Calculated properties

| compound | system | functional | remark | isotropic hyperfine coupling constant of ¹⁷⁷Hf [MHz] | dipolar ¹⁷⁷Hf hyperfine coupling constant T (A∥ = a<sub>iso</sub> + 2T) [MHz] |
|---|---|---|---|---|---|
| monoclinic HfO<sub>2</sub> | Na atom occupying a Hf lattice site, charge -2, spin 1/2, about C1 symmetry, nucleus: Hf with 7 O at 2.03 to 2.31 Å, 2.04 Å from the atom with the most spin | DD-PBE0 on HSE06 geometries | this charge is never the stable one; the isotropic part lacks core polarization | -24.1 | 1.05 |